First-principles data

monoclinic In2Te3S2 in C2/m was studied in r²SCAN+rVV10, where its heat of formation equals -0.42 eV/atom.
orthorhombic BeMn2Dy2B7 in Pmc21 was studied in r²SCAN, harmonic, where its minimum optical phonon frequency at q = 0 (r2SCAN, imaginary given as negative) equals 112 cm⁻¹, its r2SCAN maximum zone-center phonon frequency without the nonanalytic correction equals 883 cm⁻¹, its lowest wavenumber of the cell-doubling phonons calculated with r2SCAN (negative if imaginary) equals 68 cm⁻¹, its r²SCAN minimum phonon frequency (negative if imaginary, otherwise set to 0) equals 0 cm⁻¹, its maximum phonon frequency (r2SCAN) equals 887 cm⁻¹ and its average phonon frequency ⟨ω⟩ calculated with r2SCAN equals 464 cm⁻¹.
LaZnGa2AlP4O in P3m1 was studied in GGA-PBEsol, where its D_calc equals 4.35 g/cm3 and its formation energy ΔEcp relative to the most competing phases equals 58 meV per atom.
Within r²SCAN+rVV10, from the Fermi surface, tetragonal Bi2Au2Ba in I4/mmm is found to have a ⟨ωp⟩ of 5.57 eV.
Within r²SCAN+rVV10, triclinic Ir2Te5 in P-1 is found to have a heat of formation of -0.28 eV/atom.
Within derived from AMSET without the carriers' screening of phonons (r²SCAN's bands fitted to HSE06's, with spin-orbit coupling), and from the phonons' Boltzmann equation (r²SCAN), rhombohedral LaNa6Sb3 in R-3m (temperature: 900, bands: hse06, carriers: electrons, doping: 19) is found to have a peak n-type ZT at 900 K with the lattice thermal conductivity scaled from 300 K of 1.62.
Within r²SCAN, the (10-10) surface of hexagonal Pt5Ba in P6/mmm is found to have a surface energy σ of 1.46 J/m².
Within r²SCAN, monoclinic ScY2K3S6 in C2 is found to have a volume per atom of 24.9 Å³/atom.
IrBeB in Pnma was studied in time-dependent r²SCAN, where its main EELS peak energy (TDDFT) equals 26.2 eV.
tetragonal In2CdGeN4 in I-4 was studied in r²SCAN, where its heat of formation equals -0.06 eV/atom.
monoclinic CrMgP2O7 in C2 (temperature: 600, mass of: Cr, mass: 12.0) was studied in Boltzmann equation in the hybrid HSE06, with Cr's mass set to 12, where its HSE06-BTE average phonon linewidth normalized by frequency at 600 K with mass substitution on one element equals 11.91 %.
trigonal In3O in P-3m1 was studied in r²SCAN, where its r2SCAN Fermi-surface spread of the superconducting gap Δk, including any spin-orbit correction equals 92 %, its r2SCAN London penetration depth λL in the clean limit, including any SOC correction equals 41 nm, its clean-limit coherence length (r2SCAN, with any SOC correction) equals 286 nm, its electron–phonon coupling constant times mean square phonon energy (r2SCAN, including any spin–orbit correction) equals 92 meV² and its Allen-Dynes logarithmic average frequency ωln (r2SCAN, any SOC correction included) equals 6.4 meV.
Within Boltzmann equation in PET-MAD, on a structure that the potential relaxed and DFT didn't, orthorhombic Zn2NI in Pna21 (temperature: 300) is found to have an average κL at 300 K (MLIP, BTE) of 1.43 W/mK, a maximum directional lattice thermal conductivity κ_lat at T = 300 K (BTE with MLIP force constants) of 1.62 W/mK, a phonon thermal conductivity κph in the direction where it is lowest, from the Boltzmann equation with an ML potential at 300 K of 1.25 W/mK, a MLIP-based Boltzmann-transport lattice thermal conductivity anisotropy (highest/lowest direction) at 300 K of 1.30, an orientation-averaged phonon thermal conductivity at 300 K excluding phonon-isotope scattering (BTE with MLIP force constants) of 1.54 W/mK and a MLIP-predicted mean relative line width of the phonon modes at 300 K from the Peierls-Boltzmann equation of 7.08 %.
Within r²SCAN+U, MoO3 in P63/mcm (no spin) is found to have a D_calc of 3.94 g/cm3. As measured, MoO3 (molybdite, orthorhombic, Pnma) has a density of 4.692 g/cm³ (294 K).
Within Meep, on r²SCAN, tetragonal Sn2Ru2La in P4/nmm is found to have a WGP extinction ratio at 365 nm of 22.7 dB and a WGP transmission T (λ = 365 nm) of 65 %.
Within r²SCAN, cubic ReNbTi2 in F-43m is found to have a heat of formation of -0.24 eV/atom.